Calculated properties

Ni8Sb in I4/mmm, neutral Va_Ni center (next to 11 Ni and 1 Sb), 27 atoms/cell | LDA | density of electronic states g(E) within roughly 0.4 eV on either side of the Fermi level 1.623 states/eV per atom | spin polarisation of the electronic states near the Fermi level -17.46 % | net μ_spin per cell 4.205 μ_B | largest atomic spin magnetic moment 0.350 μ_B
TiMo2TaS8 in P-6m2, neutral S_Mo center, 36 atoms/cell | rVV10 | density of electronic states g(E) within roughly 0.4 eV on either side of the Fermi level 0.403 states/eV per atom
V3W in Fm-3m, neutral V vacancy (next to 4 V and 4 W), 32-atom cell | HISS | density of electronic states g(E) within roughly 0.4 eV on either side of the Fermi level 0.966 states/eV per atom
Sr3PtSn3 in P-1 | TASK | density of electronic states g(E) within roughly 0.4 eV on either side of the Fermi level 0.350 states/eV per atom
TiAlTa2C4 in P2/m, neutral Ti_Al center, 32 atoms/cell | r2SCAN | density of electronic states g(E) within roughly 0.4 eV on either side of the Fermi level 0.230 states/eV per atom
PdTe2 in P-3m1 | HSE12 | density of electronic states g(E) within roughly 0.4 eV on either side of the Fermi level 0.332 states/eV per atom
CaPtGe in Imm2, Ni_Pt center, 1 of 8 replaced | PBEsol | density of electronic states g(E) within roughly 0.4 eV on either side of the Fermi level 0.400 states/eV per atom
MoN in P3m1 | AM05 | density of electronic states g(E) within roughly 0.4 eV on either side of the Fermi level 0.555 states/eV per atom
Ir2Al8Ge in C2/m, Sn substituting for Al (15-fold site), 12.5% Sn | HSE06 | density of electronic states g(E) within roughly 0.4 eV on either side of the Fermi level 0.157 states/eV per atom
Zr2MoSi6 in C222, neutral Mo_Si center (next to 1 Mo, 5 Si and 4 Zr), 36 atoms/cell | HSE06 | density of electronic states g(E) within roughly 0.4 eV on either side of the Fermi level 0.273 states/eV per atom
Y2Fe2CSi2 in C2/m, Sn_Si center, 1 of 8 replaced | PBEsol | density of electronic states g(E) within roughly 0.4 eV on either side of the Fermi level 0.500 states/eV per atom
MgLa2Sn9 in P4/mmm, neutral Mg_La center, 24 atoms/cell | PBEsol | density of electronic states g(E) within roughly 0.4 eV on either side of the Fermi level 0.502 states/eV per atom